optB86b-vdW on r2SCAN geometries gives Au(Mo) in hexagonal molybdenum monophosphide (P-6m2) (remark: not checked against measurements) a heat of solution of gold (references: bulk Au and bulk Mo) of 3.51 eV.
DFT (r2SCAN) predicts that an O atom (bonded to 3 In and 1 Ga; 3.62 Å from the defect) at an O vacancy (charge +2; the missing O was bonded to 2 Ga; nearest metals Ga at 1.9 Å, Ga at 2.7 Å, Ga at 2.8 Å, In at 2.8 Å and Ga at 3.1 Å) in a-In-Ga-O (cation ratio In:Ga = 1:2) (remark: such values missed their lab check; a learned potential made the glass; the sign means little, as η is near 1) has a ¹⁷O quadrupolar coupling constant C_Q of -2.17 MHz and a ηQ of 0.96.
r2SCAN+rVV10 gives a vacuum-separated HfO2 (100) slab containing 6 cation planes and constructed from the non-centrosymmetric orthorhombic structure (space group Pca2_1) (polar axis c, 1×2 cell, bare, 1 Y for Hf and 1 interstitial H per 51 Å² cell, dopants in the outermost cation layer) (remark: not checked against measurements; the doped film is only metastable) a ΔE_sol for host + bixbyite Y2O3 + H2O → doped host + monoclinic HfO2 of -1.625 eV per Y and a change in vacuum-level discontinuity on dopant incorporation (surface near the dopants minus remote surface) of -1.34 eV.
HISS gives interstitial H in non-crystalline SnO2 (156-atom model no. 1, EF = E_CBM, chemical potential from ½H2) (remark: a learned potential made the glass; not checked against measurements) a minimum formation energy among the sites for charge +1 of -1.52 eV and a most-stable-site formation energy (charge -1, only hydridic H counted at -1) of 0.11 eV.
PBEsol on HSE06 geometries gives the (Pt(Si) + Zn(Si)) complex in elemental silicon (net charge -1, electron spin 1/2, roughly Cs local symmetry) (remark: sensitive to the k-mesh) a total platinum spin population of 0.08 electrons, a total silicon spin population of 0.91 electrons and a total zinc spin population of 0.01 electrons.
DFT-PBEsol gives the band of the symmetric Ru-Si stretch of Si bonded to three Ru (one mode per cell) at the reacting site after the step SiH2* → SiH* + H* (earlier: SiH4 dissociates at its bond to H, then the fragment gives H to the face) on bare Ru(0001) (1.0 nm² cell) (remark: one H had left the Si atom beforehand, which the equation doesn't show; the product may have lower forms) a bond length averaged over the stretching bonds of 2.339 angstrom.
harmonic transition-state theory on RPBE//rev-vdW-DF2 gives the reaction iPr-dad* + O* → CH3CH(CH3)NCHCHNC(CH3)CH3* + OH* on Ni(111) (iPr-dad: 1,4-diisopropyl-1,4-diazabutadiene) a base-10 logarithm of the per-site forward rate constant in s⁻¹ at 200 °C and unit coverages of 3.6, a base-10 logarithm of the per-site forward rate constant in s⁻¹ at 300 °C and unit coverages of 5.3, a base-10 logarithm of the per-site forward rate constant in s⁻¹ at 400 °C and unit coverages of 6.5 and a log10 of the reverse rate constant in s⁻¹ at 300 °C, per site at unit coverages of 3.8.
LAK on r2SCAN geometries gives an O atom (bonded to 1 In and 3 Zn; 2.73 Å from the defect) at an O vacancy holding two H (charge +2; as one H on metal and a hydroxyl; the missing O was bonded to 3 In and 1 Zn; nearest metals In at 2.1 Å, In at 2.1 Å, Zn at 2.5 Å, In at 2.6 Å and Zn at 3.2 Å) in amorphous InGaZnO_x (In/Ga/Zn molar ratio 2/1/3) (remark: such values missed their lab check; a learned potential made the glass) a ¹⁷O quadrupolar coupling constant C_Q of -0.73 MHz.